{"formula": "Cu substituting for Al at the asymmetric 31° grain boundary (-5 -3 4)/(-3 2 1) in θ-CuAl2", "case": "minimum-energy configuration among those tested, 7.25 antisite atoms/nm²", "xc": "DFT-PBEsol", "remark": "not checked against measurements; may depend on the cell's size", "segregation energy from a substitutional site in bulk CuAl2 (negative if bound) (mean per antisite atom) [eV]": -0.60}